First-principles data

## GdHg2 intermetallic (No. 191)
r2SCAN results
ΔE_f: -0.50 eV/atom

## N4O3Si3Y2 melilite
r²SCAN+rVV10 results
ΔE_f: -2.40 eV/atom

## AlCa16Ge15O48 (No. 2)
r²SCANh results
ΔE_f: -2.50 eV/atom

## lanthanum carbide La2C (No. 166)
r²SCAN+rVV10 results
ΔE_f: -0.22 eV/atom

## K6OTe2 (P-3m1)
r²SCAN+rVV10 results
ΔE_f: -1.24 eV/atom

## Na2SnBi (P4/mmm)
r²SCAN+rVV10 results
ΔE_f: -0.30 eV/atom

## As24N8RuSn15Zn16 (No. 1)
r2SCAN results
ΔE_f: -0.11 eV/atom

## Ag16Cd7CrO32Si8 (No. 5)
r2SCAN results
ΔE_f: -1.50 eV/atom

## rutile MgF2 (P42/mnm)
r2SCAN results
ΔE_f: -3.83 eV/atom
lab value: formation enthalpy -1124 kJ/mol (rutile)

## lithium scandium selenide LiSc3Se4 (No. 139)
r²SCAN+rVV10 results
ΔE_f: -1.85 eV/atom

## sodium lead telluride NaPb3Te4 (No. 65)
r²SCAN+rVV10 results
ΔE_f: -0.53 eV/atom

## Br4Cs6O (No. 167)
r²SCAN+rVV10 results
ΔE_f: -1.83 eV/atom

## GeMoO2 (R-3m)
r²SCAN+rVV10 results
ΔE_f: -1.34 eV/atom

## Bi17Sc6AlO36 (P1)
r²SCANh results
ΔE_f: -1.92 eV/atom

## copper mercury aluminum selenide CuHg2AlSe4 (No. 82)
r2SCAN results
ΔE_f: -0.51 eV/atom

## MoPd3 intermetallic (No. 166)
r²SCAN+rVV10 results
ΔE_f: -0.03 eV/atom

## lead ruthenium telluride Pb15RuTe24 (No. 1)
r²SCAN+rVV10 results
ΔE_f: -0.28 eV/atom

## lanthanum iron silicide LaFe2Si2 (No. 139)
PBEsol results
ΔE_f: -0.66 eV/atom

## RbNd2AgS4 (Cmcm)
r²SCAN+rVV10 results
ΔE_f: -1.85 eV/atom

## Pd5Ag2Sn intermetallic (No. 139)
r2SCAN results
ΔE_f: -0.30 eV/atom

## TbNi4Cu (P-6m2)
r2SCAN results
ΔE_f: -0.29 eV/atom

## Cu2HgS3SeSi (No. 8)
HSE06 results
ΔE_f: -0.50 eV/atom

## Hf4NiIr intermetallic (No. 97)
r2SCAN results
ΔE_f: -0.53 eV/atom

## BaSb2O6 (P-31m)
r²SCAN+rVV10 results
ΔE_f: -2.13 eV/atom

## Al(IO3)3 (aluminum iodate) (No. 173)
r2SCAN results
ΔE_f: -0.86 eV/atom

## magnesium hafnium bromide MgHfBr6 (No. 163)
r²SCAN+rVV10 results
ΔE_f: -1.64 eV/atom

## BaZnO2 (barium zincate) (No. 152)
HSE06 results
ΔE_f: -2.11 eV/atom

## La4PdCu3 intermetallic (No. 25)
r2SCAN results
ΔE_f: -0.32 eV/atom

## SrV2O5 (Pmmn)
r²SCAN+rVV10 results
ΔE_f: -2.97 eV/atom

## Y3Ni (Pnma)
r2SCAN results
ΔE_f: -0.21 eV/atom

## GeLi2N2 (No. 14)
r2SCAN results
ΔE_f: -0.54 eV/atom

## LaP2S6Tl (No. 14)
r2SCAN results
ΔE_f: -1.00 eV/atom